{"compound": "W5Ge3", "space_group": "#140", "method": "r2SCAN", "rms thermal displacement of W atoms parallel to c at 298 K [angstrom]": 0.067, "r.m.s. amplitude of thermal vibration of W transverse to the c-axis at T = 298 K [angstrom]": 0.061, "rms thermal displacement of Ge atoms parallel to c at 298 K [angstrom]": 0.078, "r.m.s. amplitude of thermal vibration of Ge transverse to the c-axis at T = 298 K [angstrom]": 0.061}
{"compound": "double perovskite La2NiTiO6", "method": "r²SCAN+U", "rms displacement of Ti along the a axis at 298 K [angstrom]": 0.062, "square root of the b-axis mean-square displacement of Ti at 298 K [angstrom]": 0.063, "rms thermal displacement of Ti atoms parallel to c at 298 K [angstrom]": 0.062, "rms displacement of O along the a axis at 298 K [angstrom]": 0.080, "square root of the b-axis mean-square displacement of O at 298 K [angstrom]": 0.085, "rms thermal displacement of O atoms parallel to c at 298 K [angstrom]": 0.082}
{"compound": "Zr4NbC5", "space_group": "#139", "method": "r2SCAN", "rms thermal displacement of Zr atoms parallel to c at 298 K [angstrom]": 0.049, "r.m.s. amplitude of thermal vibration of Zr transverse to the c-axis at T = 298 K [angstrom]": 0.048, "rms thermal displacement of Nb atoms parallel to c at 298 K [angstrom]": 0.052, "r.m.s. amplitude of thermal vibration of Nb transverse to the c-axis at T = 298 K [angstrom]": 0.069, "rms thermal displacement of C atoms parallel to c at 298 K [angstrom]": 0.060, "r.m.s. amplitude of thermal vibration of C transverse to the c-axis at T = 298 K [angstrom]": 0.061}
{"compound": "NaLiBeF4", "space_group": "#62", "method": "r2SCAN", "rms displacement of Be along the a axis at 298 K [angstrom]": 0.109, "square root of the b-axis mean-square displacement of Be at 298 K [angstrom]": 0.106, "rms thermal displacement of Be atoms parallel to c at 298 K [angstrom]": 0.091, "rms displacement of F along the a axis at 298 K [angstrom]": 0.119, "square root of the b-axis mean-square displacement of F at 298 K [angstrom]": 0.118, "rms thermal displacement of F atoms parallel to c at 298 K [angstrom]": 0.107}